Simulation summary

Formula & Space group & Theory & Formation energy [eV/atom] \\
\hline
hexagonal BaFe$_{2}$O$_{4}$ & P6$_{3}$22, #182 & r2SCAN+U & -2.14 \\
tetragonal CaHf$_{2}$Rh$_{3}$ & P4/mmm, #123 & DFT-r2SCAN & -0.84 \\
monoclinic GaUI$_{4}$ & C2/m, #12 & r2SCAN+rVV10 & -0.88 \\
monoclinic Zr$_{3}$Fe$_{2}$Ge$_{4}$ & C2/m, #12 & DFT-r2SCAN & -0.55 \\